DFT results

With r²SCAN, we obtain for Mg2CrCo3S8 (R-3m) (remark: not the ground state) a largest single-site spin moment (m_max) of 2.815 μ_B. With M11, we obtain for the point defect Sb(Ga)[0] (site 6 of 7) in ordered Ga₀.₈₇₅Al₀.₁₂₅As₀.₁₂₅Sb₀.₈₇₅ (R3m) (48-atom cell) (remark: doubtful) a total magnetic moment per cell of 0.500 μ_B and a largest single-site spin moment (m_max) of 0.080 μ_B.